Simulation summary

TaN (P-6m2), cleavage through a sheet of Mo on Ta sites in the (10-10) plane, WC-type structure, 2.95 Mo per nm² or 1 per 4 primitive cells of the plane, neutral cell, cut between atomic planes 1.70 Å apart, with N outermost on one side and Ta on the other | PBEsol on rescaled r2SCAN geometries (remark: not checked against measurements; may be of another magnetic state; the clean faces are a reconstruction, which may need heat to form) | change in the relaxed work of separation per Mo atom (its segregation energy from the crystal to the new surface, negative if it embrittles) 0.01 eV | relative change in the relaxed work of separation (from the pure crystal's) 0.1 % | relaxed work of separation (both faces together) 4.20 J/m²